PET-OMat-S (machine-learned potential) gives MnSbTe in No. 14 a B_0 of 94 GPa.

DFT-HSE06 predicts that ordered SrSe0.75Te0.25 in No. 139 has a B_0 of 41 GPa.

PET-OMAD-S (machine-learned potential) gives C7Ge5HfSi in No. 8 a B_0 of 174 GPa.

DFT-PBEsol predicts that Pt4CuGa in C2/m has a B_0 of 243 GPa.

DFT-PBEsol gives CaCo2GeSi in No. 107 a B_0 of 116 GPa.

PET-OMAD-S (machine-learned potential) predicts that PbSn3Te4 in No. 65 has a B_0 of 45 GPa.

DFT-PBEsol gives La4SeS3 in Pm-3m a B_0 of 87 GPa.

PET-OMAD-S (machine-learned potential) predicts that Ga2Ta3Zr in No. 42 has a B_0 of 157 GPa.

MACE-MPA-0 (machine-learned potential) gives NiRh2 in No. 164 a B_0 of 251 GPa.

DFT-PBEsol gives Pd3Se2 in Cmcm a B_0 of 143 GPa.

DFT-PBEsol predicts that AsLaP in No. 14 has a B_0 of 69 GPa.

DFT-PBEsol predicts that CuK2O2 in No. 139 has a B_0 of 33 GPa.

MACE-MPA-0 (machine-learned potential) gives BaGa2Pt2 in No. 129 a B_0 of 77 GPa.

DFT-PBEsol gives Ag3ScZn2 in No. 194 a B_0 of 93 GPa.

DFT-PBEsol gives Pt4Se3S in Pm-3m a B_0 of 158 GPa.

SevenNet-0 (machine-learned potential) gives Ba3CaO6Sr2 in No. 189 a B_0 of 72 GPa.

DFT-PBEsol predicts that CCrNTi in No. 99 has a B_0 of 282 GPa.

DFT-PBEsol predicts that Nb2NiSi2 in C2/m has a B_0 of 216 GPa.

PET-OMat-S (machine-learned potential) predicts that Be4BiP6SbSn4 in No. 1 has a B_0 of 61 GPa.

SevenNet-l3i5 (machine-learned potential) predicts that BaBePH in P3m1 has a B_0 of 68 GPa.

EAM (force field) predicts that Co4FeNiPd2 in No. 8 has a B_0 of 165 GPa.

MEAM (force field) gives Ni8Ti in No. 139 a B_0 of 177 GPa.

DFT-r2SCAN gives AsCd2Fr4Sb3Zn2 in No. 44 a B_0 of 24 GPa.

MEAM (force field) gives Co2Pd3 in No. 166 a B_0 of 216 GPa.

PET-OMat-S (machine-learned potential) predicts that CaMnOS in Cmc21 (remark: not the ground state) has a B_0 of 65 GPa.

DFT-PBEsol gives Hf5O6Zr in No. 174 a B_0 of 224 GPa.

PET-OMat-S (machine-learned potential) predicts that ordered Sr1.5Ca0.5Zn in No. 123 has a B_0 of 18 GPa.

PET-OMat-S (machine-learned potential) predicts that CoNi6Ru5 in No. 71 has a B_0 of 223 GPa.

PET-OMat-S (machine-learned potential) predicts that HfTaAg in P4/nmm has a B_0 of 130 GPa.

DFT-PBEsol predicts that AgAuSc in No. 107 has a B_0 of 121 GPa.

SevenNet-l3i5+D3(BJ) (machine-learned potential) gives Br6CdV2 in No. 12 (remark: not the ground state) a B_0 of 21 GPa.

PET-OMat-S (machine-learned potential) gives Mg2YCu9 in R-3m a B_0 of 99 GPa.